We ran GGA-PBEsol on SrCaPb2TeSe2S (Pm) and found that its mean electronic relative permittivity is 9.029 and its long-wavelength refractive index (mean over directions) is 3.005.
We ran r²SCAN+D3(BJ)-ATM on Ba4Si2Se3S5 (P1) and found that its mean electronic relative permittivity is 4.803 and its long-wavelength refractive index (mean over directions) is 2.192.
When calcium fluorotitanate (#225) (uniaxially strained by +1% along [110]) is calculated with N12, the mean electronic relative permittivity is 2.080 and the long-wavelength refractive index (mean over directions) is 1.442.
We ran GGA-PBEsol on RbBaSrTlI6 (#146) and found that its mean electronic relative permittivity is 3.555, its long-wavelength refractive index (mean over directions) is 1.885 and its birefringence (extraordinary less ordinary index) is -0.024.
In experiments on SrAl2O4 (P21), the refractive index is 1.663 (at 589 nm, greatest principal value). We ran GGA-PBEsol on SrAl2O4 (C2) and found that its mean electronic relative permittivity is 2.960 and its long-wavelength refractive index (mean over directions) is 1.720.
When LiAgIn2SeS3 (P1) is calculated with GGA-PBEsol (remark: doubtful), the mean electronic relative permittivity is 6.716 and the long-wavelength refractive index (mean over directions) is 2.591.
When SbNO (#145) is calculated with r²SCAN+D3(BJ), the mean electronic relative permittivity is 4.615 and the long-wavelength refractive index (mean over directions) is 2.148.
Measurements on InBr (Cmcm) find an electronic permittivity of 6.5. When indium monobromide (#225) is calculated with GGA-PBEsol (remark: doubtful), the mean electronic relative permittivity is 7.325 and the long-wavelength refractive index (mean over directions) is 2.707.
When Ba3AsBr3 (#221) is calculated with LDA (remark: doubtful), the mean electronic relative permittivity is 6.830 and the long-wavelength refractive index (mean over directions) is 2.614.
We ran r²SCAN on BeInAlSe2S2 (C2) and found that its mean electronic relative permittivity is 5.557 and its long-wavelength refractive index (mean over directions) is 2.357.
We ran GGA-PBEsol on Al4As3Sb (#156) (remark: doubtful) and found that its mean electronic relative permittivity is 10.22, its mean lattice thermal conductivity at 300 K is 28.63 W/(m K), its lattice thermal conductivity across the c axis at 300 K is 33.24 W/(m K), its lattice thermal conductivity along the c axis at 300 K is 19.41 W/(m K), its mean lattice thermal conductivity at 300 K with a single isotope of each element is 28.85 W/(m K) and its long-wavelength refractive index (mean over directions) is 3.197.
We ran LDA on Mg2SnSiN4 (#121) and found that its mean electronic relative permittivity is 5.309, its long-wavelength refractive index (mean over directions) is 2.304 and its birefringence (extraordinary less ordinary index) is -0.189.
When Na4H4TeS3 (#8) is calculated with GGA-PBEsol (remark: doubtful), the mean electronic relative permittivity is 6.169 and the long-wavelength refractive index (mean over directions) is 2.484.
We ran GGA-PBEsol on ZnCd2S3 (Cmc21) and found that its mean electronic relative permittivity is 6.197 and its long-wavelength refractive index (mean over directions) is 2.489.
We ran r²SCAN+D4 on K2Zn2STe2 (#12) and found that its mean electronic relative permittivity is 5.247 and its long-wavelength refractive index (mean over directions) is 2.291.
When Zn3In2Se6 (#146) is calculated with r²SCAN, the mean electronic relative permittivity is 6.628 and the long-wavelength refractive index (mean over directions) is 2.575.
We ran GGA-PBEsol on lithium aluminum iodide (#82) (remark: doubtful: it relaxed to a cell whose proportions differ from the given one's by over 8%) and found that its mean electronic relative permittivity is 3.610, its long-wavelength refractive index (mean over directions) is 1.900 and its birefringence (extraordinary less ordinary index) is 0.032.
When unstrained Zn2GeO4 (hexagonal, R-3) is measured, the refractive index is 1.769 (at 589 nm, in the basal plane). When Zn2GeO4 (I-42m) (on the lattice of Zn2SiO4) is calculated with GAM, the mean electronic relative permittivity is 3.369, the long-wavelength refractive index (mean over directions) is 1.835 and the birefringence (extraordinary less ordinary index) is 0.001.
We ran r²SCAN+D4 on MgGaAlSeSTe2 (#1) and found that its mean electronic relative permittivity is 6.024 and its long-wavelength refractive index (mean over directions) is 2.454.
When Na2HOCl (#11) is calculated with LDA, the mean electronic relative permittivity is 2.534 and the long-wavelength refractive index (mean over directions) is 1.592.
When NaMgBN2 (I-4m2) is calculated with GGA-PBEsol, the mean electronic relative permittivity is 3.081, the long-wavelength refractive index (mean over directions) is 1.755 and the birefringence (extraordinary less ordinary index) is 0.233.
When MgZn3STe3 (#160) is calculated with GGA-PBEsol (remark: doubtful), the mean electronic relative permittivity is 7.678 and the long-wavelength refractive index (mean over directions) is 2.771.
When KNa2PO3S (#8) (-1% (001) biaxial strain) is calculated with r²SCAN+D3(BJ), the mean electronic relative permittivity is 2.657 and the long-wavelength refractive index (mean over directions) is 1.630.
When Be4SO3 (#215) is calculated with AM05, the mean electronic relative permittivity is 3.919, the long-wavelength refractive index (mean over directions) is 1.980 and the birefringence (extraordinary less ordinary index) is 0.000.
When MgZn4SeTe4 (#44) is calculated with GGA-PBEsol (remark: doubtful), the mean electronic relative permittivity is 8.035, the mean lattice thermal conductivity at 300 K is 7.645 W/(m K), the mean lattice thermal conductivity at 300 K with a single isotope of each element is 7.863 W/(m K) and the long-wavelength refractive index (mean over directions) is 2.835.
We ran GGA-PBEsol on Mg2ZnCdSe4 (Cm) (+3% biaxial strain in the (010) plane) (remark: doubtful) and found that its mean electronic relative permittivity is 6.051 and its long-wavelength refractive index (mean over directions) is 2.460.
When NaYBi2O6 (#146) is calculated with GGA-PBEsol (remark: doubtful), the mean electronic relative permittivity is 7.087 and the long-wavelength refractive index (mean over directions) is 2.662.
When BeZn3Te4 (#215) is calculated with r²SCAN, the mean electronic relative permittivity is 7.583, the long-wavelength refractive index (mean over directions) is 2.754 and the birefringence (extraordinary less ordinary index) is 0.000.
We ran AM05 on cubic calcium metagermanate perovskite (remark: doubtful) and found that its mean electronic relative permittivity is 4.435 and its long-wavelength refractive index (mean over directions) is 2.106.
We ran AM05 on Rb2AgInI4 (#10) and found that its mean electronic relative permittivity is 4.107 and its long-wavelength refractive index (mean over directions) is 2.027.
We ran GGA-PBEsol on CsPbTlCl6 (#149) (+1% (11-20) biaxial strain) and found that its mean electronic relative permittivity is 3.048 and its long-wavelength refractive index (mean over directions) is 1.746.
When Ba2ZrPbO6 (#87) is calculated with GGA-PBEsol, the mean electronic relative permittivity is 5.307, the long-wavelength refractive index (mean over directions) is 2.304, the birefringence (extraordinary less ordinary index) is 0.025 and the lowest optical phonon at the zone centre (negative if imaginary) is 15.79 cm⁻¹.